[rev-vdW-DF2] aluminum–ligand bond scission Al(N(CH3)2)Cl2* → AlCl2* + N(CH3)2* on Al/Ru-terminated RuAl(110) (remark: this method missed its lab check): ETS − EIS, with the adsorbed reactant as initial state = 0.58 eV, ETS − E(gas-phase reactant) = -2.08 eV
[optB88-vdW//rev-vdW-DF2] dissociation of Rh(CH2CHCH2)(CO)2* into Rh(CO)2* and CH2CHCH2* on the Rh(211) surface precovered with CH2CHCH2 at 1.9 nm⁻², 1.07 nm² cell (remark: the same calculation in rev-vdW-DF2 missed its lab check on clean surfaces' barriers; the layer rearranges into a higher form than its reference, and a lower one may exist): ETS − EIS, with the adsorbed reactant as initial state = 0.09 eV, ETS − E(gas-phase reactant) = -3.42 eV
[rev-vdW-DF2] reaction Ru(hfac)2(CO)2* → Ru(CF3C(O)CC(CF3)O)(hfac)(CO)2* + H* on Ru(0001) precovered with 15.7 Zn per nm², 1.59 nm² cell, hfac: hexafluoroacetylacetonate (remark: this method missed its lab check on clean surfaces' barriers; the barrier may be too high, as the path starts above the reactants' lowest state): ETS − EIS, with the adsorbed reactant as initial state = 2.57 eV, ETS − E(gas-phase reactant) = 2.12 eV
[r²SCAN+rVV10//rev-vdW-DF2] the reaction NH3* → NH2* + H* on Ir(211) precovered with 1.6 hfac per nm², 1.82 nm² cell, hfac: hexafluoroacetylacetonate (remark: the same calculation in rev-vdW-DF2 missed its lab check on clean surfaces' barriers): ETS − EIS, with the adsorbed reactant as initial state = 1.15 eV, activation barrier for the back reaction starting from separately adsorbed products = 1.54 eV
[RPBE//rev-vdW-DF2] surface reaction Al(CH3CH(CH2)CH3)2(CH2CHCH2)* → Al(CH3CH(CH2)CH3)2* + CH2CHCH2* on NiAl(100) with Al termination (remark: the top lies below the separated reactants or products): ETS − EIS, with the adsorbed reactant as initial state = -0.04 eV, ETS − E(gas-phase reactant) = -1.17 eV
[rev-vdW-DF2] Si2H6* → SiH3SiH2* + H* on Mo(321) precovered with 7.2 Cl/nm², 1.11 nm² cell (remark: this method missed its lab check on clean surfaces' barriers; the layer rearranges into a higher form than its reference, and a lower one may exist; an adsorbed state may be short-lived; it may split as it lands): ETS − EIS, with the adsorbed reactant as initial state = 0.13 eV